Simulation summary

Q: What does SevenNet-0 (machine-learned potential) give for Co at the Cu position in LaCu2Al3 (P6/mmm) (1 in 18)?
A: The substitution energy is -0.22 eV.

Q: What does HSE12s give for the Pt2NiCu3 (100) surface (C2/m) (15.6 Å film)?
A: The density of states within about 0.2 eV of the Fermi level is 0.366 states/eV per atom.

Task: estimate the HSE06 hybrid DFT result for Sc3NiAu2 (P-3m1).
Answer: density of states within about 0.4 eV of the Fermi level 0.534 states/eV per atom

Q: What does LC-ωPBE give for Si at the B position (site 3 of 5) in AlB5N6 (P3m1) (20% Si) (remark: doubtful)?
A: The net spin moment of the cell is 0.056 μB and the largest spin moment on one atom is 0.009 μB.

Q: What does MACE-MPA-0+D3(BJ) (machine-learned potential) give for a neutral Zn-site vacancy (site 2 of 3) in Zn6S2Se3Te (P-4m2) (24-atom cell, from the pure elements) (remark: doubtful: the cell, or its vacuum, may be too small for this result)?
A: The formation energy is 1.87 eV.

Q: What does r2SCAN-L give for neutral Ni on the Co site (next to 5 Si and 3 Ti) in TiCo2NiSi5 (P3m1) (36-atom cell)?
A: The density of states within about 0.4 eV of the Fermi level is 0.371 states/eV per atom.

Task: estimate the r2SCAN meta-GGA result for the Cs2VF4 (001) surface (I4/mmm) (7.3 Å film) (remark: not the ground state).
Answer: ionization potential 0.92 eV

Task: estimate the r2SCAN meta-GGA result for a neutral O vacancy in Sc3O (P63/mcm) (24-atom cell).
Answer: mean outward shift of the defect site's first shell of neighbours 0.059 Å and largest shift of a host atom 0.060 Å

Q: What does HSE03 give for Co2HfSi2 (I4/mmm)?
A: The density of states within about 0.4 eV of the Fermi level is 0.315 states/eV per atom.

Q: What does HSE06 hybrid DFT give for a neutral As vacancy (3-fold site) in Ba3Au2Zn2As4 (P-3m1) (33-atom cell) (remark: doubtful: the moment doesn't fit the electron count, so bands are partly filled on this k-mesh)?
A: The theoretical gap between filled and empty levels is 0.000 eV, the net spin moment of the cell is 1.504 μB and the largest spin moment on one atom is 0.077 μB.

Q: What does DFT-LDA give for the Ag9Cu (110) surface (P4/m) (13.5 Å film)?
A: The density of states within about 0.2 eV of the Fermi level is 0.288 states/eV per atom.

Task: estimate the r2SCAN+SOC result for a (0001)-oriented surface of YF3 (yttrium fluoride) (P-3c1) (6.9 Å film).
Answer: electron affinity 1.19 eV

Task: estimate the HISS result for MgCdZn2Se4 (P3m1).
Answer: theoretical widest gap near the Fermi level 2.527 eV and theoretical gap between filled and empty levels 2.527 eV

Task: estimate the MACE-MPA-0 (machine-learned potential) result for Ta2AlO6 (P42/mnm).
Answer: formation energy -2.99 eV per atom

Q: What does HSEsol give for the MgNi2Al (110) surface (P4/mmm) (8.1 Å film)?
A: The density of states within about 0.2 eV of the Fermi level is 0.431 states/eV per atom.

Q: What does HSE06 hybrid DFT give for In5GaAl3As9 (P1) (far pair)?
A: The theoretical widest gap near the Fermi level is 1.132 eV, the theoretical gap between filled and empty levels is 1.132 eV and the interaction energy of the pair (negative for attraction) is -0.022 eV.